{"compound": "NaYTl₂Cl₆", "space_group": "#148", "system": "neutral antisite Tl on the Y sublattice, 40-atom cell, chemical potentials of the pure elements", "method": "AM05", "remark": "doubtful: it includes the strain energy of another functional's geometry", "defect formation energy [eV]": 6.54}
{"compound": "Pb₃Sn₃Se₂Te₄", "space_group": "#8", "system": "neutral antisite Pb on the Te sublattice (site 2 of 4), 36-atom cell, chemical potentials of the pure elements", "method": "PBEsol", "remark": "doubtful", "defect formation energy [eV]": 1.62}
{"compound": "In5Ga2P5As2", "space_group": "Cm", "system": "neutral Ga-on-In antisite (site 3 of 5), 42-atom cell, from the pure elements", "method": "SCAN+rVV10", "remark": "doubtful: it includes the strain energy of another functional's geometry", "defect formation energy [eV]": -0.08}
{"compound": "Cu₂In₂SiS₆", "space_group": "#9", "system": "neutral antisite In on the Si sublattice, 44-atom cell, chemical potentials of the pure elements", "method": "LDA", "remark": "doubtful: it includes the strain energy of another functional's geometry", "defect formation energy [eV]": 1.90}